DFT results

Formula & Symmetry & Case & Theory & Remark & Result \\
\hline
CuO & P42/mmc, tetragonal & pressure: 2 GPa & DFT-PBE & - & mean density of states in a window of roughly ±0.2 eV centred on E_F 0.566 states/eV per atom; average Fermi velocity 2.913 10⁵ m/s \\
BaSrCr2O6 & Fm-3m, cubic & +1% (001) biaxial strain & DFT-PBEsol & - & mean density of states in a window of roughly ±0.2 eV centred on E_F 0.720 states/eV per atom; maximum site-projected spin moment 1.601 μ_B; strain energy per atom 2.010 meV/atom; mean biaxial stress (tension positive) 3.028 GPa \\
Zr5Al2C3 & R-3m, rhombohedral & uniaxial strain ∥ [11-20]: -1.5% & optB88-vdW & - & mean density of states in a window of roughly ±0.2 eV centred on E_F 0.306 states/eV per atom \\
V6SiAs & Pm-3, cubic & uniaxial strain ∥ [001]: -1% & DFT-r2SCAN & - & mean density of states in a window of roughly ±0.2 eV centred on E_F 0.955 states/eV per atom; strain energy per atom 1.059 meV/atom; σ (uniaxial, tension positive) -2.816 GPa \\
NaCuO2 & P4/mmm, tetragonal & - & DFT-r2SCAN & - & mean density of states in a window of roughly ±0.2 eV centred on E_F 0.672 states/eV per atom; average Fermi velocity 2.803 10⁵ m/s; ΔE relative to Cmcm 236.7 meV/atom \\
ZrSi & Cmmm, orthorhombic & - & DFT-PBE & - & mean density of states in a window of roughly ±0.2 eV centred on E_F 0.456 states/eV per atom \\
CuAlAsCl & R3m, rhombohedral & - & PBE+D3(BJ) & doubtful & mean density of states in a window of roughly ±0.2 eV centred on E_F 0.144 states/eV per atom \\
ZrMoRu2N2 & P4mm & at 8 GPa & DFT-PBE & - & mean density of states in a window of roughly ±0.2 eV centred on E_F 0.770 states/eV per atom \\
PtPdGe2 & P21/m, monoclinic & - & DFT (LDA) & - & mean density of states in a window of roughly ±0.2 eV centred on E_F 0.261 states/eV per atom \\
ScZrTaV & Pmm2, orthorhombic & +0.75% (001) biaxial strain & DFT-PBEsol & - & mean density of states in a window of roughly ±0.2 eV centred on E_F 1.095 states/eV per atom; average Fermi velocity 3.094 10⁵ m/s; strain energy per atom 1.263 meV/atom; mean biaxial stress (tension positive) 1.429 GPa \\
CaAl2C2 & P2/m & - & DFT-r2SCAN & - & mean density of states in a window of roughly ±0.2 eV centred on E_F 0.258 states/eV per atom \\
InAlSb2 & Pmm2 & - & DFT-PBE & - & mean density of states in a window of roughly ±0.2 eV centred on E_F 0.423 states/eV per atom; average Fermi velocity 9.561 10⁵ m/s \\
W2MoGe3Si3 & Cm & +0.75% biaxial strain in the (001) plane & rev-vdW-DF2 & - & mean density of states in a window of roughly ±0.2 eV centred on E_F 0.162 states/eV per atom \\
Ti4AlGeC2 & P-6m2, hexagonal & +2.4% (0001) biaxial strain & DFT-PBEsol & - & mean density of states in a window of roughly ±0.2 eV centred on E_F 0.390 states/eV per atom; strain energy per atom 16.17 meV/atom; mean biaxial stress (tension positive) 7.670 GPa \\
Ag2BC2 & I4/mmm, tetragonal & - & DFT-PBEsol & - & mean density of states in a window of roughly ±0.2 eV centred on E_F 0.347 states/eV per atom \\
GeSSe & P-3m1 & +1.5% biaxial strain in the (0001) plane & DFT (LDA) & - & mean density of states in a window of roughly ±0.2 eV centred on E_F 0.220 states/eV per atom; strain energy per atom 4.420 meV/atom; mean biaxial stress (tension positive) 2.199 GPa \\